| Compound | Space group | System | Functional | Result |
|---|---|---|---|---|
| PrHSe | P63/mmc | - | DFT (r2SCAN) | elongation of the equilibrium shape 1.41; flatness of the equilibrium shape 1; share of the equilibrium shape on its main form of face 55 %; mean surface energy of the equilibrium shape 0.82 J/m²; formation energy of a 5 nm particle -1.540 eV per atom; sphericity of the equilibrium shape 0.93 |
| Mn3Pd6Bi | C2/m | (001) surface | RPBE | adsorption energy of H by RPBE -0.14 eV |
| orthorhombic Co1 Ge2 Tb1(131) | Cmcm | spin-unpolarized | DFT (r2SCAN) | work function 4.14 eV |
| Zr6ON6 | P3m1 | - | DFT (r2SCAN) | volume 12.1 Å³/atom |
| SnPO4 | C2/c | - | hybrid DFT (HSE06) | computed band gap 4.81 eV |
| triclinic Sb7 Se17 Ti4 | P$\bar{1}$ | - | r2SCAN+D4 | formation energy -0.66 eV/atom |
| In2Se2S | R3m | - | the study of doping limits (r2SCAN+rVV10, against HSE06's band edges) | p-type doping limit above the valence-band top 0.37 eV; n-type doping limit below the conduction-band bottom -0.36 eV |
| triclinic Ca1 Cs1 O10 Si4 Tl1 | P$\bar{1}$ | - | DFT (PBEsol) | bulk modulus 56 GPa |